DFT results

According to GW (G₀W₀@PBE), NaBiTi2O6 (P4mm) has a computed band gap E_g of 4.16 eV. Experimentally, Na0.5Bi0.5TiO3 (alloy, R3c) has an optical gap of 3.03 eV (ceramic, direct-gap Tauc extrapolation, UV-visible Tauc plot).
According to r2SCAN, TiW2ZrSi4 (Pmm2) (under an applied pressure of 16 GPa) has a cell volume per atom of 14.3 Å³ per atom.